Computed values

Ag2 Pt3 (R-3m, No. 166)
functional: PET-OMat-S (machine-learned potential)
remark: without LO-TO splitting
highest zone-center phonon frequency: 172 cm⁻¹

Hf1 Pt3 S8 (C2/m, No. 12)
functional: rVV10
remark: without LO-TO splitting
highest zone-center phonon frequency: 338 cm⁻¹

Hf3PtS8 (P2/m)
functional: MACE-MPA-0+D3(BJ) (machine-learned potential)
remark: without LO-TO splitting
highest zone-center phonon frequency: 335 cm⁻¹

Ta4FeCo (I422)
functional: EAM (force field)
remark: without LO-TO splitting
highest zone-center phonon frequency: 304 cm⁻¹

Mo5 Ta1 W4 (P4/mmm, No. 123)
functional: EAM (force field)
remark: without LO-TO splitting
highest zone-center phonon frequency: 240 cm⁻¹

O5 Ti1 W1 (Cm, No. 8)
functional: DFT-PBEsol
remark: without LO-TO splitting
highest zone-center phonon frequency: 874 cm⁻¹

La5 Mg6 Sr1 (Immm, No. 71)
functional: DFT-PBEsol
remark: without LO-TO splitting
highest zone-center phonon frequency: 201 cm⁻¹

Ir3 Sn4 (R-3m, No. 166)
functional: DFT-PBEsol
remark: without LO-TO splitting
highest zone-center phonon frequency: 192 cm⁻¹